Computed values

RbTlAu2I4 (rubidium thallium gold iodide) (I222, no. 23), (001) facet, film 13.0 angstroms in thickness by r2SCAN => γ_surf 0.10 J/m^2